First-principles data

When a C atom (bonded to H, 2 C and Mg; C-C 1.42 Å, C-Mg 2.34 Å; one of 5 alike) of intact adsorbed MgCp2 on a-InGaZnO4 functionalized with OH at 6.9 groups/nm² (0.86 nm⁻² coverage) is calculated with r2SCAN on r2SCAN+rVV10 geometries (remark: one small patch, and a learned potential made the glass; the surface is metastable, as it has a lower form; partly dissociated, with a bond stretched by over 18%; a bond of the surface opens), the net Bader charge of the carbon atom in the ground state is -0.19 e, the Bader charge of C with the core hole (hole charge included) is -1.29 e, the Bader electron gain ΔN of the adsorbate in response to core ionization (overestimates the transferred charge) is 0.12 and the initial-state ΔBE(C 1s) range across like atoms (max − min) is 0.10 eV.

When interstitial C at the coherent twin boundary on (111) in Rh (Fm-3m) is calculated with r2SCAN meta-GGA, the Q_Bader(C), lowest-energy fault site is -0.60 e, the d_min(C–X) at the minimum-energy site in the fault, X = any neighbouring atom is 1.984 Å, the carbon Bader net charge away from the fault (bulk-like site) is -0.59 e, the distance between C and its closest neighboring atom, far from the fault is 1.999 Å and the defect relaxation volume away from the fault, in the bulk-like region is 8.2 Å^3.

When an added C atom (bonded to 3 Ti at 2.08 to 2.21 Å and 2 Hf at 2.12 to 2.24 Å; 1.4 Å outside the electrode's outer plane that the polarization points towards) at interstitial C (1.4 Å outside the electrode's outer plane that the polarization points towards) in a stack of orthorhombic Hf0.5Zr0.5O2 capacitor with TiN(111) electrodes and an excess of 5.6 oxygen atoms per nm² is calculated with r2SCAN meta-GGA (remark: one small model of the interface; the oxide has a head-to-head domain wall; includes a wider rearrangement of the stack), the ground-state net Bader charge on the carbon atom is -2.01 e.

When a C atom (bonded to O and Mo; one of 6 alike) of intact adsorbed Mo(CO)6 on hydroxylated (-111) surface of monoclinic ZrO2 with 4.5 bridging OH groups per nm² (0.75 nm⁻² coverage) is calculated with r2SCAN on r2SCAN+rVV10 geometries (remark: less sure, as electrons probably drifted into a level that the hole pulls down), the Bader charge of C with the core hole (hole charge included) is 0.38 e and the Bader electron gain ΔN of the adsorbate in response to core ionization (overestimates the transferred charge) is 0.09.

We ran r2SCAN on r2SCAN+rVV10 geometries on a C atom (in C2H6ClSi; bonded to 3 H and Si, and to Ru of the surface) of reacted SiMe2Cl2 (split into C2H6ClSi (on Ru) and Cl (on Ru)) on Ru(0001) (clean surface) (0.99 nm⁻² coverage) (remark: other products may be lower) and found that its net Bader charge of the carbon atom in the ground state is -0.79 e, its Bader charge of C with the core hole (hole charge included) is -1.40 e and its Bader electron gain ΔN of the adsorbate in response to core ionization (overestimates the transferred charge) is 0.65.

We ran r2SCAN on r2SCAN+rVV10 geometries on a C atom (in C2H4O; bonded to H, O and C, and to O of the surface) of reacted MeCHO (turned into C2H5O2 (with OH from the slab, on Si)) on α-cristobalite SiO2(101) surface with 4.9 single silanol groups per nm² (0.61 nm⁻² coverage) (remark: other products may be lower) and found that its net Bader charge of the carbon atom in the ground state is 1.05 e, its Bader charge of C with the core hole (hole charge included) is -0.03 e and its Bader electron gain ΔN of the adsorbate in response to core ionization (overestimates the transferred charge) is 0.63.

We ran r2SCAN on r2SCAN+rVV10 geometries on a C atom (bonded to 3 H and C; one of 4 alike) of gaseous (diisopropylamino)silane (SiH3(NiPr2)) (gas phase, single molecule) and found that its net Bader charge of the carbon atom in the ground state is 0.03 e, its Bader charge of C with the core hole (hole charge included) is -1.06 e and its initial-state ΔBE(C 1s) range across like atoms (max − min) is 0.12 eV.

We ran r2SCAN on r2SCAN+rVV10 geometries on a C atom (bonded to 3 H and Si; one of 6 alike) of intact adsorbed SiMe3(NHSiMe3) on monoclinic HfO2(-111) hydroxylated to 2.3 bridged and 2.3 terminal OH groups/nm² (0.76 nm⁻² coverage) and found that its net Bader charge of the carbon atom in the ground state is -0.70 e, its Bader charge of C with the core hole (hole charge included) is -1.38 e, its Bader electron gain ΔN of the adsorbate in response to core ionization (overestimates the transferred charge) is 0.11 and its initial-state ΔBE(C 1s) range across like atoms (max − min) is 0.32 eV.

We ran r2SCAN on r2SCAN+rVV10 geometries on a C atom (in C2H4O; bonded to 3 H and C) of reacted MeCHO (bonded to the surface, from which H2O came loose) on a-Al2O3 functionalized with OH at 7.2 groups/nm² (0.90 nm⁻² coverage) (remark: one small patch, and a learned potential made the glass; the surface is metastable, as it has a lower form; other products may be lower) and found that its net Bader charge of the carbon atom in the ground state is -0.02 e, its Bader charge of C with the core hole (hole charge included) is -1.16 e and its Bader electron gain ΔN of the adsorbate in response to core ionization (overestimates the transferred charge) is 0.18.

When a C atom (in C2H6N; bonded to 3 H and N; one of 2 alike) of the adsorbed product of the step HfCp(NMe2)3 → Hf(C5H5)(NMe2)2* + NMe2* on bare TiN(100) (coverage 0.86 per nm²) is calculated with r2SCAN on r2SCAN+rVV10 geometries (remark: the program warned about the relaxation's electronic state; the product may have lower forms; the hole is probably overscreened in this small cell), the Bader charge of C with the core hole (hole charge included) is -0.74 e and the Bader electron gain ΔN of the adsorbate in response to core ionization (overestimates the transferred charge) is 0.60.

We ran r2SCAN on r2SCAN+rVV10 geometries on a C atom (bonded to 3 H and Pt, and to Ti of the surface) of intact adsorbed Pt(MeCp)Me3 on bare C54-TiSi2(001) (coverage 0.64 per nm²) (remark: the thin slab distorts; the surface is metastable, as it has a lower form; partly dissociated, with a bond stretched by over 18%; at best metastable, as a reacted form is lower) and found that its net Bader charge of the carbon atom in the ground state is -0.29 e, its Bader charge of C with the core hole (hole charge included) is -1.14 e and its Bader electron gain ΔN of the adsorbate in response to core ionization (overestimates the transferred charge) is 0.69.

We ran r2SCAN on r2SCAN+rVV10 geometries on a C atom (in C2H3O2; bonded to 3 H and C) of reacted acetic acid (split into C2H3O2 (on La) and H (on O)) on bare hexagonal La2O3(0001) (coverage 0.83 per nm²) (remark: other products may be lower; a little less sure, as it converged slowly) and found that its Bader charge of C with the core hole (hole charge included) is -1.10 e and its Bader electron gain ΔN of the adsorbate in response to core ionization (overestimates the transferred charge) is 0.12.

We ran r2SCAN on r2SCAN+rVV10 geometries on a C atom (bonded to 3 H and C; one of 4 alike) of intact adsorbed SiH3(NiPr2) on Mo(110)-(2×1) with 0.5 ML of O in threefold hollow sites (0.89 nm⁻² coverage) (remark: at best metastable, as a reacted form is lower; the hole is probably overscreened in this small cell) and found that its Bader charge of C with the core hole (hole charge included) is -1.10 e and its Bader electron gain ΔN of the adsorbate in response to core ionization (overestimates the transferred charge) is 0.28.

When a C atom (bonded to H and 2 C, and to Ir of the surface) of intact adsorbed (1,3-cyclohexadiene)(methylcyclopentadienyl)iridium on Ir(111) (clean surface) (0.98 nm⁻² coverage) is calculated with r2SCAN on r2SCAN+rVV10 geometries (remark: partly dissociated, with a bond stretched by over 18%), the net Bader charge of the carbon atom in the ground state is -0.08 e, the Bader charge of C with the core hole (hole charge included) is -1.05 e and the Bader electron gain ΔN of the adsorbate in response to core ionization (overestimates the transferred charge) is 0.91.

When a C atom (bonded to O and 2 C, and to Ru of the surface) of intact adsorbed acetone on bare RuAl(110) (coverage 1.00 per nm²) is calculated with r2SCAN on r2SCAN+rVV10 geometries, the net Bader charge of the carbon atom in the ground state is 0.40 e, the Bader charge of C with the core hole (hole charge included) is -0.51 e and the Bader electron gain ΔN of the adsorbate in response to core ionization (overestimates the transferred charge) is 0.83.

We ran r2SCAN on r2SCAN+rVV10 geometries on a C atom (bonded to 3 H and N; one of 8 alike) of gaseous tetrakis(dimethylamino)silane (Si(NMe2)4) (gas phase, single molecule) and found that its net Bader charge of the carbon atom in the ground state is 0.37 e and its Bader charge of C with the core hole (hole charge included) is -0.74 e.

We ran r2SCAN on r2SCAN+rVV10 geometries on a C atom (in C5H6F3O2; bonded to H and 2 C) of reacted trifluoroacetylacetone (enol) (turned into C5H6F3O2 (with H from the slab, on Si)) on hydrogen-passivated Si(100)-2×1 surface with a single H on every dimer atom (0.85 nm⁻² coverage) (remark: other products may be lower) and found that its net Bader charge of the carbon atom in the ground state is -0.08 e, its Bader charge of C with the core hole (hole charge included) is -1.23 e and its Bader electron gain ΔN of the adsorbate in response to core ionization (overestimates the transferred charge) is 0.10.

We ran r2SCAN on r2SCAN+rVV10 geometries on a C atom (bonded to O and 3 C; one of 4 alike) of gaseous tetrakis(tert-butoxo)tin (Sn(OtBu)4) (gas phase, single molecule) and found that its net Bader charge of the carbon atom in the ground state is 0.54 e and its Bader charge of C with the core hole (hole charge included) is -0.56 e.

When an O–vacancy defect pair (O(C)–V(C)) in 4H-SiC (4H polytype, charge +2, on the C site with 4 Si at 1.89 Å and the C site with 4 Si at 1.88 to 1.90 Å, atom: C with 4 Si at 1.85 to 1.92 Å, 3.0 Å from the defect) is calculated with r2SCAN meta-GGA (remark: the vacancy's electrons may be shared out unevenly), the net Bader charge on C in the ground state is -2.72 e and the Bader charge difference Δq of C (defective minus pristine crystal) is 0.01 e.

When a C atom (bonded to 3 H and C) of intact adsorbed EtCOOH on pristine NiAl (110) facet (1.08 nm⁻² coverage) is calculated with r2SCAN on r2SCAN+rVV10 geometries (remark: the hole is probably overscreened in this small cell; a charge-transfer final state, so the main line may lie higher), the Bader charge of C with the core hole (hole charge included) is -1.12 e and the Bader electron gain ΔN of the adsorbate in response to core ionization (overestimates the transferred charge) is 0.53.

When a C atom (bonded to 2 H, C and Ga; one of 2 alike) of intact adsorbed GaEt3 on clean NiSi(010) (Pnma setting, b the shortest axis) (0.89 nm⁻² coverage) is calculated with r2SCAN on r2SCAN+rVV10 geometries (remark: the thin slab distorts; the surface is metastable, as it has a lower form; partly dissociated, with a bond stretched by over 18%; at best metastable, as a reacted form is lower), the net Bader charge of the carbon atom in the ground state is -0.35 e, the Bader charge of C with the core hole (hole charge included) is -1.14 e, the Bader electron gain ΔN of the adsorbate in response to core ionization (overestimates the transferred charge) is 0.52 and the initial-state ΔBE(C 1s) range across like atoms (max − min) is 0.13 eV.

When C on S's site next to N on S's site in 2H-WS2 (P63/mmc) (2H polytype, at the measured lattice, charge -1, atom: C with 1 N at 1.68 Å and 3 W at 2.03 Å, part of the defect) is calculated with r2SCAN meta-GGA, the net Bader charge on C in the ground state is -0.78 e.

When interstitial C diffusion in Ni2Al3 (P-3m1) (C surrounded by 2 Ni and 3 Al at the rate-determining saddle point for three-dimensional diffusion) is calculated with r2SCAN meta-GGA, the Bader charge on C is -1.91 e and the V_Bader(C) is 13.8 Å^3.

We ran r2SCAN on r2SCAN+rVV10 geometries on a C atom (in C4H10Ga; bonded to 3 H and C; C-C 1.53 Å) of reacted GaEt3 (split into C4H10Ga (on W) and C2H5 (on W)) on W(110) (clean surface) (0.88 nm⁻² coverage) (remark: other products may be lower; a charge-transfer final state, so the main line may lie higher) and found that its Bader charge of C with the core hole (hole charge included) is -1.10 e and its Bader electron gain ΔN of the adsorbate in response to core ionization (overestimates the transferred charge) is 0.58.

When a surface C atom (bonded to 5 Ti; level with the surface's top heavy atom; one of 13 alike) of pristine TiC (100) facet is calculated with r2SCAN on r2SCAN+rVV10 geometries, the net Bader charge of the carbon atom in the ground state is -1.70 e and the Bader charge of C with the core hole (hole charge included) is -1.71 e.

When a C atom (in CH3; bonded to 3 H, and to Al of the surface) of reacted AlMe3 (split into C2H6Al (on Al and N) and CH3 (on Al)) on pristine AlN (10-10) facet (1.08 nm⁻² coverage) is calculated with r2SCAN on r2SCAN+rVV10 geometries (remark: other products may be lower), the net Bader charge of the carbon atom in the ground state is -0.62 e, the Bader charge of C with the core hole (hole charge included) is -1.35 e and the Bader electron gain ΔN of the adsorbate in response to core ionization (overestimates the transferred charge) is 0.18.

When a C atom (bonded to 3 H and S) of intact adsorbed MeSH on bare Cu(111) (coverage 1.14 per nm²) is calculated with r2SCAN on r2SCAN+rVV10 geometries, the net Bader charge of the carbon atom in the ground state is -0.16 e, the Bader charge of C with the core hole (hole charge included) is -1.13 e and the Bader electron gain ΔN of the adsorbate in response to core ionization (overestimates the transferred charge) is 0.57.

When a C atom (bonded to 3 H and C; one of 6 alike) of gaseous tris(acetylacetonato)iridium (Ir(acac)3) (gas phase, single molecule) is calculated with r2SCAN on r2SCAN+rVV10 geometries, the net Bader charge of the carbon atom in the ground state is 0.05 e and the Bader charge of C with the core hole (hole charge included) is -1.12 e.